First-principles data

| Formula | Case | Method | Remark | Mg 2p3/2 core ionization energy (relative to the vacuum level of the surface with no adsorbate, calibrated using one experimental peak) [eV] |
|---|---|---|---|---|
| clean MgO(100) slab | surface Mg atom (bonded to 5 O, and to F of the adsorbate; 0.1 Å above the adsorbate-free surface's top heavy atom) beside reacted NF3 (split into FN (on Mg and O) and 2 × F (on Mg)), adsorbed at an areal density of 0.71/nm² | r2SCAN ΔSCF on r2SCAN+rVV10 geometries | its lab check passed, but had no case like this; its calibration, in a metal, may not carry over; other products may be lower | 54.13 |
| amorphous Al2O3 with 7.2 F per nm² | Mg atom (bonded to 6 C, and to 2 F of the surface) of intact adsorbed MgCp2, coverage 0.90 per nm² | r2SCAN ΔSCF on r2SCAN+rVV10 geometries | its lab check passed, but had no case like this; one small patch, and a learned potential made the glass; the surface is metastable, as it has a lower form; partly dissociated, with a bond stretched by over 18%; its calibration, in a metal, may not carry over; a bond of the surface opens | 57.57 |